DFT results

At the r2SCAN+rVV10 level, Li2GaAlTe4 [I-4] shows a crystal density of 4.36 g cm⁻³, an energy above the convex hull of competing phases of 1 meV/atom and a cohesive energy of the solid of 3.27 eV per atom. According to r2SCAN+U, zinc cobalt oxide (ZnCoO$_2$) [P3m1] has a calculated min. direct gap of 1.22 eV. At the r²SCAN level, the Ni-Pd-Au compound Ni$_2$Pd$_3$Au [Amm2] shows a formation enthalpy of -0.02 eV per atom. At the r²SCAN level, CoAl2 [Fm-3m] shows a crystal density of 4.24 g cm⁻³, an energy above the convex hull of competing phases of 251 meV/atom, a cohesive energy of the solid of 4.16 eV per atom and a density of states at the Fermi level of 0.63 per eV per atom. At the r2SCAN+rVV10 level, BiGeO$_7$Ru [C2] (remark: the magnetic order is undecided) shows a net magnetization of 0.20 μB per atom. According to r²SCAN, Ca$_3$Se$_5$Si [P2$_1$] has a formation enthalpy of -1.67 eV per atom. At the r²SCAN level, BNa$_3$O$_8$P$_2$ [C2/c] shows a crystal density of 2.74 g cm⁻³, an energy above the convex hull of competing phases of -7 meV/atom and a cohesive energy of the solid of 5.25 eV per atom. As measured, it has a density of 2.72 g/cm³ (monoclinic, X-ray density). According to r²SCAN, the Mn-Cu compound MnCu$_2$ [I4/mmm] has a largest atom-resolved magnetic moment of 3.81 μ_B, a magnetisation μ$_{0M}$ of 1.23 T, a Fermi-level spin polarization magnitude of 16 % and a min(E$_{non}$-FM) − E$_{FM}$ of 121 meV per magnetic atom.